Calculated properties

Within DFT-r2SCAN, InCoFe₂N (P4/mmm, no. 123) is found to have an iron 3d density of states at the Fermi energy per eV per iron atom of 0.60, a cobalt 3d density of states at the Fermi energy per eV per cobalt atom of 0.71, an indium 5s density of states at the Fermi energy per eV per indium atom of 0.068, an indium 5p density of states at the Fermi energy per eV per indium atom of 0.074 and a nitrogen 2p density of states at the Fermi energy per eV per nitrogen atom of 0.081.

Within DFT-r2SCAN, OsPa₃Cs₂O₁₂ (R3̄m, no. 166) is found to have a protactinium 6d density of states at the Fermi energy per eV per protactinium atom of 0.028, a protactinium 5f density of states at the Fermi energy per eV per protactinium atom of 0.069, an osmium 5d density of states at the Fermi energy per eV per osmium atom of 1.05 and an oxygen 2p density of states at the Fermi energy per eV per oxygen atom of 0.088.

Within DFT-r2SCAN, rock-salt scandium monoselenide (Fm3̄m, no. 225) is found to have a scandium 3d density of states at the Fermi energy per eV per scandium atom of 1.05 and a selenium 4p density of states at the Fermi energy per eV per selenium atom of 0.067.

PdNbP (Pnma, no. 62) was studied in DFT-r2SCAN, where its niobium 4d density of states at the Fermi energy per eV per niobium atom equals 0.45, its palladium 4d density of states at the Fermi energy per eV per palladium atom equals 0.13 and its phosphorus 3p density of states at the Fermi energy per eV per phosphorus atom equals 0.097.

Al₆CuCo₅ (Cmmm, no. 65) was studied in DFT-r2SCAN, where its cobalt 3d density of states at the Fermi energy per eV per cobalt atom equals 0.41, its copper 3d density of states at the Fermi energy per eV per copper atom equals 0.10 and its aluminum 3p density of states at the Fermi energy per eV per aluminum atom equals 0.15.

Within r2SCAN+rVV10, BaMnC (P4/nmm) is found to have a barium 5d density of states at the Fermi energy per eV per barium atom of 0.35, a manganese 3d density of states at the Fermi energy per eV per manganese atom of 0.44 and a carbon 2p density of states at the Fermi energy per eV per carbon atom of 0.039.

Within DFT-r2SCAN, RhNiLaP₂ (P4/nmm, no. 129) is found to have a lanthanum 5d density of states at the Fermi energy per eV per lanthanum atom of 0.21, a lanthanum 4f density of states at the Fermi energy per eV per lanthanum atom of 0.045, a nickel 3d density of states at the Fermi energy per eV per nickel atom of 0.16, a rhodium 4d density of states at the Fermi energy per eV per rhodium atom of 0.63 and a phosphorus 3p density of states at the Fermi energy per eV per phosphorus atom of 0.15.

Within DFT-r2SCAN, Co₆Hf₅Mg (Immm, no. 71) is found to have a hafnium 5d density of states at the Fermi energy per eV per hafnium atom of 0.34 and a cobalt 3d density of states at the Fermi energy per eV per cobalt atom of 0.15.

Within DFT-r2SCAN, PtPd₂RhGe₂ (Pmc2₁, no. 26) is found to have a rhodium 4d density of states at the Fermi energy per eV per rhodium atom of 0.48, a palladium 4d density of states at the Fermi energy per eV per palladium atom of 0.14, a platinum 5d density of states at the Fermi energy per eV per platinum atom of 0.17, a germanium 4s density of states at the Fermi energy per eV per germanium atom of 0.032 and a germanium 4p density of states at the Fermi energy per eV per germanium atom of 0.17.

Within DFT-r2SCAN, RhMg₂Ca₆ (Fm3̄m, no. 225) is found to have a calcium 3d density of states at the Fermi energy per eV per calcium atom of 0.58 and a rhodium 4d density of states at the Fermi energy per eV per rhodium atom of 0.13.

Within DFT-r2SCAN, AlPt₄Sr₂Si₃ (P4̄m2, no. 115) is found to have a strontium 4d density of states at the Fermi energy per eV per strontium atom of 0.52, a platinum 5d density of states at the Fermi energy per eV per platinum atom of 0.34, an aluminum 3p density of states at the Fermi energy per eV per aluminum atom of 0.49 and a silicon 3p density of states at the Fermi energy per eV per silicon atom of 0.50.

Within r2SCAN+rVV10, anti-ReO3-type sodium nitride is found to have a nitrogen 2p density of states at the Fermi energy per eV per nitrogen atom of 0.41.

Pt₂Sr₃Ge₄ (C2/m, no. 12) was studied in DFT-r2SCAN, where its strontium 4d density of states at the Fermi energy per eV per strontium atom equals 0.35, its platinum 5d density of states at the Fermi energy per eV per platinum atom equals 0.26, its germanium 4s density of states at the Fermi energy per eV per germanium atom equals 0.030 and its germanium 4p density of states at the Fermi energy per eV per germanium atom equals 0.39.

Within DFT-r2SCAN, WCo7 (P-6m2) is found to have a tungsten 5d density of states at the Fermi energy per eV per tungsten atom of 0.62 and a cobalt 3d density of states at the Fermi energy per eV per cobalt atom of 0.91.

Within DFT-r2SCAN, ZnCuMg₅ (P4/mmm, no. 123) is found to have a copper 3d density of states at the Fermi energy per eV per copper atom of 0.040 and a zinc 3d density of states at the Fermi energy per eV per zinc atom of 0.003.

Within DFT-r2SCAN, Zr3Bi (P21/m) is found to have a zirconium 4d density of states at the Fermi energy per eV per zirconium atom of 0.93, a bismuth 6s density of states at the Fermi energy per eV per bismuth atom of 0.016 and a bismuth 6p density of states at the Fermi energy per eV per bismuth atom of 0.17.

Ca2Ir5B4 (Fmmm) was studied in DFT-r2SCAN, where its calcium 3d density of states at the Fermi energy per eV per calcium atom equals 0.15, its iridium 5d density of states at the Fermi energy per eV per iridium atom equals 0.40 and its boron 2p density of states at the Fermi energy per eV per boron atom equals 0.29.

In₈NiCa₂ (P4/mmm, no. 123) was studied in DFT-r2SCAN, where its calcium 3d density of states at the Fermi energy per eV per calcium atom equals 0.39, its nickel 3d density of states at the Fermi energy per eV per nickel atom equals 0.44, its indium 5s density of states at the Fermi energy per eV per indium atom equals 0.089 and its indium 5p density of states at the Fermi energy per eV per indium atom equals 0.31.

TiZr₃ (Imm2, no. 44) was studied in DFT-r2SCAN, where its zirconium 4d density of states at the Fermi energy per eV per zirconium atom equals 0.79 and its titanium 3d density of states at the Fermi energy per eV per titanium atom equals 0.98.

Mg2Zr2Pd3 (R3m) was studied in DFT-r2SCAN, where its zirconium 4d density of states at the Fermi energy per eV per zirconium atom equals 0.71 and its palladium 4d density of states at the Fermi energy per eV per palladium atom equals 0.15.

Ga₃IrCa₃Ge₂ (P6̄2m, no. 189) was studied in DFT-r2SCAN, where its calcium 3d density of states at the Fermi energy per eV per calcium atom equals 0.48, its iridium 5d density of states at the Fermi energy per eV per iridium atom equals 0.64, its gallium 4s density of states at the Fermi energy per eV per gallium atom equals 0.073, its gallium 4p density of states at the Fermi energy per eV per gallium atom equals 0.65, its germanium 4s density of states at the Fermi energy per eV per germanium atom equals 0.020 and its germanium 4p density of states at the Fermi energy per eV per germanium atom equals 0.53.

Pd₃NiZrHf₂As₄ (Pm, no. 6) was studied in DFT-r2SCAN, where its hafnium 5d density of states at the Fermi energy per eV per hafnium atom equals 0.16, its zirconium 4d density of states at the Fermi energy per eV per zirconium atom equals 0.23, its nickel 3d density of states at the Fermi energy per eV per nickel atom equals 0.13, its palladium 4d density of states at the Fermi energy per eV per palladium atom equals 0.060, its arsenic 4s density of states at the Fermi energy per eV per arsenic atom equals 0.004 and its arsenic 4p density of states at the Fermi energy per eV per arsenic atom equals 0.056.

Within r2SCAN+rVV10, SnBiAsS (Pmm2) is found to have a tin 5s density of states at the Fermi energy per eV per tin atom of 0.018, a tin 5p density of states at the Fermi energy per eV per tin atom of 0.044, a bismuth 6s density of states at the Fermi energy per eV per bismuth atom of 0.004, a bismuth 6p density of states at the Fermi energy per eV per bismuth atom of 0.084, an arsenic 4s density of states at the Fermi energy per eV per arsenic atom of 0.008 and an arsenic 4p density of states at the Fermi energy per eV per arsenic atom of 0.048.

Within DFT-r2SCAN, Al₄Zn₃AgY₂ (P4̄m2, no. 115) is found to have an yttrium 4d density of states at the Fermi energy per eV per yttrium atom of 0.73, a silver 4d density of states at the Fermi energy per eV per silver atom of 0.064, a zinc 3d density of states at the Fermi energy per eV per zinc atom of 0.014 and an aluminum 3p density of states at the Fermi energy per eV per aluminum atom of 0.30.

Sn₃NiY₂ (Cm, no. 8) was studied in DFT-r2SCAN, where its yttrium 4d density of states at the Fermi energy per eV per yttrium atom equals 0.96, its nickel 3d density of states at the Fermi energy per eV per nickel atom equals 0.57, its tin 5s density of states at the Fermi energy per eV per tin atom equals 0.046 and its tin 5p density of states at the Fermi energy per eV per tin atom equals 0.35.

Au₄PdBa₂Ge₃ (P4̄m2, no. 115) was studied in DFT-r2SCAN, where its barium 5d density of states at the Fermi energy per eV per barium atom equals 0.47, its palladium 4d density of states at the Fermi energy per eV per palladium atom equals 0.39, its gold 5d density of states at the Fermi energy per eV per gold atom equals 0.14, its germanium 4s density of states at the Fermi energy per eV per germanium atom equals 0.036 and its germanium 4p density of states at the Fermi energy per eV per germanium atom equals 0.70.

Within DFT-r2SCAN, La3CuIn3 (C2/m) is found to have a lanthanum 5d density of states at the Fermi energy per eV per lanthanum atom of 0.76, a lanthanum 4f density of states at the Fermi energy per eV per lanthanum atom of 0.077, a copper 3d density of states at the Fermi energy per eV per copper atom of 0.11, an indium 5s density of states at the Fermi energy per eV per indium atom of 0.017 and an indium 5p density of states at the Fermi energy per eV per indium atom of 0.55.

Within DFT-r2SCAN, Zn₅PdTi₄ (P4/mmm, no. 123) is found to have a titanium 3d density of states at the Fermi energy per eV per titanium atom of 0.75, a palladium 4d density of states at the Fermi energy per eV per palladium atom of 0.17 and a zinc 3d density of states at the Fermi energy per eV per zinc atom of 0.011.

neodymium antimonide (NdSb) (P4/mmm, no. 123) was studied in r2SCAN+rVV10, where its neodymium 5d density of states at the Fermi energy per eV per neodymium atom equals 0.38, its antimony 5s density of states at the Fermi energy per eV per antimony atom equals 0.011 and its antimony 5p density of states at the Fermi energy per eV per antimony atom equals 0.16.

AgPd₃Ca₄ (Pmm2, no. 25) was studied in DFT-r2SCAN, where its calcium 3d density of states at the Fermi energy per eV per calcium atom equals 0.25, its palladium 4d density of states at the Fermi energy per eV per palladium atom equals 0.073 and its silver 4d density of states at the Fermi energy per eV per silver atom equals 0.018.

PbZr₂C (P6₃/mmc, no. 194) was studied in DFT-r2SCAN, where its zirconium 4d density of states at the Fermi energy per eV per zirconium atom equals 0.58, its lead 6s density of states at the Fermi energy per eV per lead atom equals 0.039, its lead 6p density of states at the Fermi energy per eV per lead atom equals 0.30 and its carbon 2p density of states at the Fermi energy per eV per carbon atom equals 0.063.

Al₂Ni₉Ta (P4/mmm, no. 123) was studied in DFT-r2SCAN, where its tantalum 5d density of states at the Fermi energy per eV per tantalum atom equals 0.099, its nickel 3d density of states at the Fermi energy per eV per nickel atom equals 0.55 and its aluminum 3p density of states at the Fermi energy per eV per aluminum atom equals 0.088.